Simulation summary

r2SCAN+rVV10 predicts that the reaction N-H* + Mn(iPr-amd)2 → N-Mn(iPr-amd)* + HiPr-amd (first ligand exchange; iPr-amd = N,N'-diisopropylacetamidinato) on β-Si₃N₄(0001) bearing 6.0 NH₂ groups and 6.0 NH groups per nm² (1.50 nm² simulation cell) has a d(Mn-N) of the new bond, product of 2.04 Å.